{"compound": "low-density amorphous InGaZnO4 (5.24 g/cm³)", "system": "O atom (bonded to 1 In, 1 Ga and 1 Zn; 3.17 Å from the defect) at an O vacancy holding one H (charge +1; as H on metal; the missing O was bonded to 2 In and 2 Zn; nearest metals In at 2.2 Å, Zn at 2.3 Å, Zn at 3.2 Å, In at 3.3 Å and Ga at 3.5 Å)", "method": "LAK on r2SCAN geometries", "remark": "such values missed their lab check; a learned potential made the glass; includes a lasting rearrangement of the glass", "quadrupole coupling C_Q of ¹⁷O [MHz]": 5.30}